Simulation summary

formula; functional; remark; κ at room temperature in the Allen-Feldman model [W/(m K)]; α(300 K) [mm²/s]
amorphous Ti51Al49 oxide; r2SCAN+rVV10; "a learned potential made the glass; this method failed its lab check; its conductivities tend to be low"; 1.36; 0.516
In₁₇Te₇₅Se₈ glass; r2SCAN+rVV10; "a learned potential made the glass; this method failed its lab check; its conductivities tend to be low"; 0.136; 0.120
amorphous Si67La20Zr13 oxynitride with 35% N; r2SCAN+rVV10; "a learned potential made the glass; this method failed its lab check; its conductivities tend to be low"; 0.766; 0.381
71HfO₂-29TiO₂ glass (mol%); r2SCAN+rVV10; "a learned potential made the glass; this method failed its lab check; its conductivities tend to be low"; 0.863; 0.334
Ge₃₀As₂₅Se₄₅ glass; r2SCAN+rVV10; "a learned potential made the glass; this method failed its lab check; its conductivities tend to be low"; 0.168; 0.118
amorphous Ge34As21Se45; r2SCAN+rVV10; "a learned potential made the glass; this method failed its lab check; its conductivities tend to be low"; 0.169; 0.120
amorphous Sn80In12W8 oxide; r2SCAN+rVV10; "a learned potential made the glass; this method failed its lab check; its conductivities tend to be low"; 0.772; 0.319
Si₇₉N₁₄H₇ glass (2.344 g/cc); r2SCAN+rVV10; "a learned potential made the glass; this method failed its lab check; its conductivities tend to be low"; 0.715; 0.409
Ge₂₃Si₅Te₆₂Se₁₀ glass; r2SCAN+rVV10; "a learned potential made the glass; this method failed its lab check; its conductivities tend to be low"; 0.121; 0.104
66.7SiO₂-13B₂O₃-20.3TiO₂ glass (mol%); r2SCAN+rVV10; "a learned potential made the glass; this method failed its lab check; its conductivities tend to be low"; 0.780; 0.463
amorphous Hf52Nb23Al14La11 oxide; r2SCAN+rVV10; "a learned potential made the glass; this method failed its lab check; its conductivities tend to be low"; 0.789; 0.327
65.9SnO₂-13.6In₂O₃-20.5MgO glass (mol%); r2SCAN+rVV10; "a learned potential made the glass; this method failed its lab check; its conductivities tend to be low"; 0.841; 0.335
57.6SnO₂-13In₂O₃-19.2HfO₂-10.2ZnO glass (mol%); r2SCAN+rVV10; "a learned potential made the glass; this method failed its lab check; its conductivities tend to be low"; 0.801; 0.324
61TiO₂-39HfO₂ glass (mol%); r2SCAN+rVV10; "a learned potential made the glass; this method failed its lab check; its conductivities tend to be low"; 0.967; 0.367
amorphous Si56Ti21Ca13B10 oxide; r2SCAN+rVV10; "a learned potential made the glass; this method failed its lab check; its conductivities tend to be low"; 0.799; 0.423
amorphous Si62C38 at 2.280 g/cm³; r2SCAN+rVV10; "a learned potential made the glass; this method failed its lab check; its conductivities tend to be low"; 0.783; 0.455
57.6HfO₂-37.7SiO₂-4.7Ta₂O₅ glass (mol%); r2SCAN+rVV10; "a learned potential made the glass; this method failed its lab check; its conductivities tend to be low"; 0.599; 0.281
Si₉₀H₁₀ glass (2.199 g/cc); r2SCAN+rVV10; "a learned potential made the glass; this method failed its lab check; its conductivities tend to be low"; 0.653; 0.393
amorphous La40Al38Ge22 oxide; r2SCAN+rVV10; "a learned potential made the glass; this method failed its lab check; its conductivities tend to be low"; 0.697; 0.324
43.8SiO₂-37.9TiO₂-18.3Nb₂O₅ glass (mol%); r2SCAN+rVV10; "a learned potential made the glass; this method failed its lab check; its conductivities tend to be low"; 0.846; 0.411
amorphous Ge15S85; r2SCAN+rVV10; "a learned potential made the glass; this method failed its lab check; its conductivities tend to be low"; 0.161; 0.122
Sb₂₀Si₁₃Te₃₅Se₃₂ glass; r2SCAN+rVV10; "a learned potential made the glass; this method failed its lab check; its conductivities tend to be low"; 0.132; 0.113
B₅₉N₄₁ glass (3.486 g/cc); r2SCAN+rVV10; "a learned potential made the glass; the glass is under strong stress; this method failed its lab check; its conductivities tend to be low"; 2.51; 1.00
amorphous B61P22Ca17 oxide; r2SCAN+rVV10; "a learned potential made the glass; this method failed its lab check; its conductivities tend to be low"; 0.670; 0.347
Ge₃₁Te₅₀Se₁₉ glass; r2SCAN+rVV10; "a learned potential made the glass; this method failed its lab check; its conductivities tend to be low"; 0.130; 0.108
In₁₄Sn₈Se₇₈ glass; r2SCAN+rVV10; "a learned potential made the glass; this method failed its lab check; its conductivities tend to be low"; 0.152; 0.112
80SiO₂-20TiO₂ glass (mol%); r2SCAN+rVV10; "a learned potential made the glass; the cells have voids; this method failed its lab check; its conductivities tend to be low"; 0.915; 0.525
71.4SiO₂-19B₂O₃-9.5ZrO₂ glass (mol%); r2SCAN+rVV10; "a learned potential made the glass; this method failed its lab check; its conductivities tend to be low"; 0.688; 0.414
74SiO₂-10.5La₂O₃-15.5TiO₂ glass (mol%); r2SCAN+rVV10; "a learned potential made the glass; this method failed its lab check; its conductivities tend to be low"; 0.703; 0.375
amorphous Al69Si23Ca8 oxide; r2SCAN+rVV10; "a learned potential made the glass; this method failed its lab check; its conductivities tend to be low"; 1.21; 0.535
38.9In₂O₃-51.4SnO₂-9.7GeO₂ glass (mol%); r2SCAN+rVV10; "a learned potential made the glass; this method failed its lab check; its conductivities tend to be low"; 0.786; 0.318
Ge₂₆As₁₅Se₅₉ glass; r2SCAN+rVV10; "a learned potential made the glass; this method failed its lab check; its conductivities tend to be low"; 0.151; 0.115